First-principles data

Crystal; System; Method; Remark; Result
the reaction C6H6* → cyclo[CCHCHCHCHCH]* + H* on Si-terminated tetragonal WSi2(112) precovered with 14.5 Si per nm²; 1.24 nm² cell; r2SCAN+rVV10//rev-vdW-DF2; "the same calculation in rev-vdW-DF2 missed its lab check on clean surfaces' barriers; the layer rearranges into a lower form than its reference; an adsorbed state may be short-lived; the search may have missed a lower arrangement of the layer"; transition-state energy relative to the adsorbed reactant 1.16 eV
gas-phase ion-pair formation e⁻ + Mg(OH)(dmap) → Mg(dmap)⁺ + OH⁻ + e⁻; dmap: 1-dimethylamino-2-propoxo; ωB97M-V//ωB97X-D3(BJ); not checked against measurements; thermodynamic threshold (T = 0 K) 9.02 eV